Task: estimate the transition-state theory on HSE06-D3(BJ)//r2SCAN+rVV10 with a ωB97M-V cluster correction result for the etch step (*O)SiF3 + F(g) → *O• + SiF4(g) (F• breaking the last Si-O back bond, from the Si side; once the site has reacted with 1 HF) on non-crystalline SiO₂ with 4.1 F atoms per square nanometre (at a site where one Si atom starts bonded to F at 1.56, F at 1.56, F at 1.57, O at 1.60 Å, 1.45 nm² cell) (remark: r2SCAN+rVV10 missed its lab check on barriers; one patch of a glass that a learned potential made; one site of one small amorphous model; semilocal DFT tends to lower or remove radicals' barriers; the surface is metastable, as it has a lower form).
Answer: log10 of the pseudo-first-order rate constant in s⁻¹ per free site, from the gas at 1 Torr and 25 °C 3.4, log10 of the pseudo-first-order rate constant in s⁻¹ per free site, from the gas at 1 Torr and 250 °C 3.7 and log10 of the pseudo-first-order rate constant in s⁻¹ per free site, from the gas at 1 Torr and 600 °C 4.0

Task: estimate the HSE06 result for a Sr–vacancy defect pair (Sr_Zr–V_O) in monoclinic zirconia (charge -1, spin 1/2, on the O site with 3 Zr at a mean 2.09 Å, about C1 symmetry, nucleus: O with 4 Zr at 2.17 to 2.33 Å, 2.18 Å from the atom with the most spin).
Answer: ¹⁷O A_iso -11.8 MHz, electron–nuclear dipolar coupling constant T for ¹⁷O (A∥ = A_iso + 2T) -4.75 MHz, CQ(¹⁷O) 0.60 MHz, asymmetry of the EFG tensor 0.58, net spin within the atom's Voronoi cell 0.081 electrons and PAW-sphere s spin population of the atom 0.001 electrons

Q: What does r2SCAN-D4/SMD//B3LYP-D4 with no outer waters give for the aqueous equilibrium [Rh(H2O)6]³⁺ + C2H8N2 ⇌ [Rh(C2H8N2)(H2O)4]³⁺ + 2 H2O (ligand, in any protonation state: ethylenediamine) (remark: the same calculation in ωB97M-V/SMD missed its lab check; the method's mean absolute error on like measurements is 10.1 log units)?
A: The log10 K_assoc at T = 25 °C is 33.8.

Task: estimate the r2SCAN+rVV10 result for a C atom (in C8H13Pt; bonded to 3 H and Pt; C-Pt 2.02 Å) of the adsorbed product of the step Pt(MeCp)Me3 → Pt(MeCp)Me2* + Me* on clean Rh(111) (coverage 1.01 per nm²) (remark: the product may have lower forms).
Answer: smallest bonded C–H distance 1.09 Å, longest C–H bond 1.14 Å and height above the topmost non-hydrogen atom of the adsorbate-free surface 2.8 Å

Q: What does GGA-PBEsol give for La solute atom at the Σ9 (114) symmetric tilt grain boundary about the [1-10] axis in body-centred cubic Mo (one solute atom per 0.84 nm²) (remark: only its sign in r2SCAN was checked against measurements)?
A: The solute-induced change in the work of separation per solute atom in the Rice-Wang model, lowest-energy site on either fracture surface (negative = embrittling) is -1.98 eV.

Task: estimate the LAK on r2SCAN geometries result for an In atom (neighbours O at 2.07, 2.15, 2.18, 2.19, 2.22 and 2.24 Å; nearest metal Zn at 3.02 Å; 3.31 Å from the defect) at an O vacancy with one H 4.1 Å away (charge 0; as H on metal; the missing O was bonded to 1 In, 1 Ga and 1 Zn; the metals nearest to the vacant site are In at 2.2 Å, Zn at 2.3 Å, In at 2.5 Å, Zn at 2.5 Å and Zn at 3.2 Å) in a-InGaZnO₄ (cooling rate 3 K/ps) (remark: a learned potential made the glass; the structure isn't a minimum in HSE06; it may ionize in a larger cell; this form is never the stable one in HSE06).
Answer: integrated s spin density within the atom's PAW sphere 0.005 electrons, α minus β p-electron population in the atom's PAW sphere 0.002 electrons and d-orbital spin population in the atom's PAW sphere 0.000 electrons

Q: What does DD-RSH-CAM give for Ti on the Al site in ordered Ga₀.₅Al₀.₅Sb (space group P-4m2) (an ordered alloy) (remark: spin-orbit coupling matters here, and is left out; less sure for a partly filled d or f shell; this method missed its lab check)?
A: The acceptor ionization energy (0/-1) is 0.62 eV and the (0/-1) charge transition level below the CBM is 0.54 eV.

Task: estimate the r2SCAN+rVV10 result for a cluster of 3 Nb atoms on the clean (100) surface of distorted cubic TaN (lowest form found, unreacted with the surface) (remark: this method missed its lab check; rests on an intact structure that is metastable against reacting with the surface; the program warned about an electronic state; the slab's magnetism may be an artefact; a soft, vacancy-free slab, unlike the real crystal).
Answer: energy cost of splitting off one atom as an isolated adatom 1.54 eV

Q: What does HISS give for Zn on the Sn site in rutile tin dioxide (space group P4₂/mnm) (net spin 1 μB at charge -1 and 0 μB at charge -2) (remark: such barriers missed their lab check, and real ones can be far lower)?
A: The classical electron capture barrier at charge -1 from the configuration coordinate diagram is 0.08 eV, the non-radiative electron-capture barrier by Marcus theory, starting from charge state -1 is 0.09 eV and the Marcus activation energy for hole capture by the defect in charge state -2 is 0.05 eV.

Task: estimate the r2SCAN-D4/SMD//B3LYP-D4 with no outer waters result for the aqueous conversion of [Zr(C3H4O3)(H2O)6]²⁺ (square antiprismatic, singlet, ligand bound by 1 alcohol O and 1 carboxyl O) to [Zr(C3H5O3)(OH)(H2O)5]²⁺ (dodecahedral, singlet, ligand bound by 1 alcohol OH and 1 carboxyl O, protonated at coordinated alcohol O) (balanced by liquid water; ligand, in any protonation state: L-lactate) (remark: not checked against measurements).
Answer: standard ΔG at 25 °C 10.0 kJ mol⁻¹

Task: estimate the RPBE on r2SCAN+rVV10 geometries result for a wurtzite-type AlN(0001) capacitor with Ti-terminated TiN(111) electrodes at zero bias (8 cation planes thick, rock-salt TiN strained to fit the film, abrupt single-domain model, with 1/3 N added for each outermost cation at its top interface, at the top electrode) (remark: the same calculation in r2SCAN+rVV10 missed its lab check; includes any change in the interface's bonding).
Answer: change in electron barrier height on polarisation reversal (pointing away from the electrode minus towards it) -0.08 eV

Q: What does r²SCAN give for Si on the Al site in α-alumina (net spin 0 μB at charge -1 and 1 μB at charge -2) (remark: it has rearranged away from the named sites; such energies were too low in their lab check)?
A: The vertical photoionisation energy for electron release from charge state -2 is 2.44 eV and the classical (Franck-Condon) emission energy for radiative hole capture at charge -2 is 4.71 eV.

Q: What does r²SCAN give for the bound P–vacancy pair, with the vacancy on the Rh site, in rhodium aluminide (space group Pm-3m) (remark: not checked against measurements; the small cell strains the interstitial, raising its energy)?
A: The log10 of the vacancy concentration per host atom required to trap 50% of the P at 100 °C is -54.5, the log10 of the vacancy concentration per host atom required to trap 50% of the P at 400 °C is -30.3 and the log10 of the vacancy concentration per host atom required to trap 50% of the P at 800 °C is -19.1.

Q: What does harmonic transition-state theory on r2SCAN+rVV10//rev-vdW-DF2 give for MoF₆* → MoF₅* + F* on I-precovered, Si-terminated Mo₃Si(110) (5.2 I/nm²) (1.35 nm² cell) (remark: the same calculation in rev-vdW-DF2 missed its lab check on clean surfaces' barriers; may be too fast, as any rise to the separated fragments isn't counted)?
A: The 200 °C forward rate constant, log10(k/s⁻¹) is 7.8, the 300 °C forward rate constant, log10(k/s⁻¹) is 8.6 and the 400 °C forward rate constant, log10(k/s⁻¹) is 9.2.

Q: What does LDA give for rutile TiO2 with 1 La for Ti and 1 P for Ti in 16 formula units (lowest arrangement found, stress-free, space group P1, the ideal rutile cell's axes a ≤ b, single domain at 0 K and fixed strain) (remark: the same calculation in r2SCAN+rVV10 missed its lab check; the rutile cell is partly reconstructed; the rutile cell can't hold a distortion that may lower it; the cell is polar, so this may be a frozen ferroelectric's response; undoped rutile TiO2 comes out much too soft)?
A: The effective k value along c over ±1 MV/cm is 114, the dielectric polarization induced by a c-axis bias of 1 MV/cm of the stiffer polarity is 7.78 μC/cm², the volumetric energy density stored at a c-axis bias of 1 MV/cm of the stiffer polarity is 3.71 J/cm³, the field-induced polarization at 1 MV/cm along c (softer field polarity) is 12.24 μC/cm² and the energy stored per unit volume at 1 MV/cm with the field along c in the more easily polarised sense is 6.81 J/cm³.

Task: estimate the HSE06 result for Sc on the Si site in beta-silicon carbide (in its lowest form at each charge) (remark: not checked against measurements).
Answer: hydrostatic strain-induced shift in formation energy for charge state q = 0 at ΔV/V = -1.5% 207 meV, hydrostatic strain-induced shift in formation energy for charge state q = 0 at ΔV/V = +1.5% -203 meV, ΔEf at -2% biaxial strain in the (001) plane, lowest-energy defect orientation, q = 0 326 meV, ΔEf at +2% biaxial strain in the (001) plane, lowest-energy defect orientation, q = 0 -396 meV, ΔE_form (-1% strain, uniaxial stress ∥ [110], q = 0, most stable orientation) 86 meV and ΔE_form (+1% strain, uniaxial stress ∥ [110], q = 0, most stable orientation) -102 meV

Task: estimate the r2SCAN+rVV10 result for Co atom adsorbed on the surface of a freestanding 1T-SnS₂ monolayer (remark: at one charge the adatom has sunk in, nearly as a split interstitial; such values missed their lab check).
Answer: (+2/+1) charge transition level above the VBM -0.50 eV, (+2/+1) charge transition level below the CBM 2.46 eV and ε(+2/+1) vs. vacuum -7.62 eV

Q: What does HSE06 give for the N_O point defect near the interface of SiO₂ on Si₃N₄ (1.4 Å into the amorphous SiO2 from interface 2, at a site bonded to 2 Si, Fermi level at the VBM of amorphous Si3N4, against N2 molecules and O2 molecules) (remark: one site in one model; not checked against measurements)?
A: The E_form(q = +1) is 4.84 eV, the E_form(q = 0) is 5.05 eV and the E_form(q = -1) is 6.29 eV.

Task: estimate the r²SCAN result for a Mn interstitial defect in lead zirconate (space group Pbam).
Answer: Q_Bader(Mn), q = +4 1.63 e, Q_Bader(Mn), q = +3 1.58 e, Q_Bader(Mn), q = +2 1.32 e, Q_Bader(Mn), q = +1 1.11 e, Q_Bader(Mn), q = 0 0.80 e and Q_Bader(Mn), q = -1 0.91 e

Task: estimate the HSE06 on r2SCAN geometries result for a Ga atom (with a share of the trapped electrons; neighbours O at 1.86, 1.90 and 1.98 Å; nearest metal Zn at 2.44 Å; 3.14 Å from the defect) at an O vacancy holding one H (charge -1; as H on metal; the missing O was bonded to 2 Ga and 1 Zn; nearest metals Zn at 1.7 Å, Ga at 1.9 Å, Zn at 2.5 Å, Zn at 3.0 Å and Ga at 3.1 Å) in amorphous Ga-Zn oxide (Ga:Zn = 1:1) (remark: such values missed their lab check; a learned potential made the glass; metals trap two of the electrons; includes a lasting rearrangement of the glass).
Answer: nuclear quadrupole coupling constant C_Q of ⁷¹Ga -28.4 MHz and asymmetry ηQ of the quadrupole coupling tensor 0.66

Q: What does r2SCAN+rVV10 give for a cluster of 5 manganese atoms on a bare (10-10)-oriented wurtzite ZnO substrate (lowest form found, unreacted with the surface) (remark: this method missed its lab check; the intact adatom is only metastable; rests on an intact structure that is metastable against reacting with the surface; the flat form isn't level)?
A: The energy cost of splitting off one atom as an isolated adatom is 0.39 eV.

Task: estimate the LAK on r2SCAN geometries result for an O atom (bonded to 1 Ga and 3 Zn; 3.52 Å from the defect) at an O vacancy (charge 0; the missing O was bonded to 4 Zn; nearest metals Zn at 1.5 Å, Zn at 1.8 Å, Zn at 1.9 Å, Zn at 2.5 Å and Zn at 3.3 Å) in amorphous Ga-Zn oxide (Ga:Zn = 1:5) (remark: such values missed their lab check; a learned potential made the glass).
Answer: C_Q (e²qQ/h) of ¹⁷O 2.93 MHz

Q: What does r2SCAN on HSE06 geometries give for Mg on B's site next to N on B's site in h-BN (space group P63/mmc) (at the measured lattice, charge +2, spin 1/2, about C1 symmetry, nucleus: Mg with 4 N at 1.94 to 2.11 Å, part of the defect, 1.97 Å from the atom with the most spin)?
A: The ²⁵Mg NQCC is -13.8 MHz and the net spin within the atom's Voronoi cell is 0.001 electrons.

Q: What does HSE06 give for a Ge–Ge defect pair (Ge_Si–Ge_Si) in beta-silicon nitride (charge -1, spin 1/2, about C1 symmetry, nucleus: Si with 4 N at 1.65 to 1.74 Å, 3.02 Å from the atom with the most spin) (remark: this charge is never the stable one; the isotropic part lacks core polarization)?
A: The isotropic ²⁹Si hyperfine parameter A_iso is -41.3 MHz and the ²⁹Si anisotropic HFCC A_aniso (A∥ = A_iso + 2A_aniso) is -4.36 MHz.

Q: What does HSE06-D3(BJ)//r2SCAN+rVV10 give for the reaction La(CH3COO)* + Cl* + CH3COOH(g) → La(CH3COO)2* + HCl(g) at a top La atom (originally bonded to 8 Cl) on LaCl₃(10-10) surface (1.96 nm² cell) (remark: not checked against measurements)?
A: The reaction energy of the ligand uptake step is -0.07 eV.

Task: estimate the rev-vdW-DF2 result for the reaction CH2C(CH)NH* → CH2C(CH)N* + H* on Al/Cu-terminated θ-CuAl2(101) (remark: this method missed its lab check; a pose that displaces a surface atom is lower).
Answer: transition-state energy relative to the adsorbed reactant 1.06 eV

Q: What does PBEsol on r2SCAN geometries give for Li on the Si site in iridium monosilicide (space group Pnma) (remark: not checked against measurements)?
A: The heat of solution of lithium (references: bulk Li and bulk Si) is 1.99 eV.

Q: What does RPBE//rev-vdW-DF2 give for the reaction 1/11 Mo5Si3(s) + MoI4(g) → 16/11 MoI2(s) + 3/11 SiI4(g) (remark: this method missed its lab check, putting depositions too far uphill)?
A: The electronic reaction energy ΔEr is -0.81 eV, the Gibbs reaction energy at 200 °C, all gases at 1 bar each is 0.10 eV, the Gibbs reaction energy at 300 °C, all gases at 1 bar each is 0.27 eV and the Gibbs reaction energy at 400 °C, all gases at 1 bar each is 0.45 eV.

Task: estimate the PBEsol ΔSCF on r2SCAN+rVV10 geometries result for an N atom (in C8H24N4Ta; bonded to 2 C and Ta; N-C 1.45 to 1.46 Å, N-Ta 1.96 Å; one of 2 alike) of the adsorbed product of the step Ta(NMe2)5 → Ta(NMe2)4* + NMe2* on p(2×2) asymmetric-dimer reconstruction of clean Ge(100) (coverage 0.78 per nm²) (remark: its lab check passed, but had no case like this; the product may have lower forms).
Answer: N 1s binding energy (referenced to the vacuum level of the adsorbate-free surface, calibrated to one measured line) 403.49 eV

Q: What does RPBE on r2SCAN geometries give for Sb interstitial in a-Mo₂C (relaxed from the largest voids, mean over sites) (remark: the same calculation in r2SCAN missed its lab check; a learned potential made the glass; other atoms move most in some hops; single hops understate the barrier to diffusion)?
A: The smallest single-jump activation barrier is 1.74 eV and the E_sol at the saddle point of the easiest hop, referenced to bulk Sb is 3.48 eV.

Q: What does r2SCAN+rVV10//rev-vdW-DF2 give for AlHCl₂_ads → AlHCl_ads + Cl_ads on aluminum-terminated Ni₂Al₃(10-11) (remark: this method puts whole depositions too far uphill)?
A: The reaction energy at infinite separation of the adsorbed species is -0.12 eV.

Task: estimate the r2SCAN with HSE06 band edges result for Pt on the Ga site in luzonite-type Ga₀.₇₅Al₀.₂₅As (an ordered alloy) (remark: a charge may not be stable).
Answer: highest thermodynamically stable charge state 2 e